AlGa6N7 (No. 8), neutral N monovacancy (site 3 of 7), 28-atom cell / r2SCAN meta-GGA (remark: doubtful) / total magnetic moment per cell 0.500 μB / maximum spin magnetic moment on a single atom 0.044 μB
CaGa3Ru2 (No. 63) / r2SCAN+SOC / density of electronic states g(E) within roughly 0.4 eV on either side of the Fermi level 0.543 states/eV per atom
BiC2GeTi4 (No. 187), (11-20) surface, 6.3 Å film / vdW-DF2 / work function 4.11 eV
Nb2Cr3Fe (R-3m), W substituting for Nb, 1 in 8 / MACE-MPA-0 (machine-learned potential) / ΔE_sub 0.31 eV
Si (No. 11), substitutional Al impurity (site 7 of 9), 1 in 36 / GFN1-xTB (tight binding) / calculated widest band gap in the vicinity of the Fermi level 0.289 eV / calculated electronic gap between occupied and empty levels 0.000 eV [experiment: undoped Si (diamond structure, Fd-3m): band gap 1.1 eV (0 K)]
FeIn2S4 (No. 121), (101) surface, 9.9 Å film / HSE06 hybrid DFT (remark: doubtful) / E_vac − E_CBM 4.67 eV
rock-salt PoSr, (001) surface, 13.5 Å film / r2SCAN meta-GGA / ionization potential (IP) 4.60 eV
Be2H4BNO3F2 (R3), Sn substituting for B, 1 in 4 / r2SCAN+D3(BJ) / total magnetic moment per cell 1 μB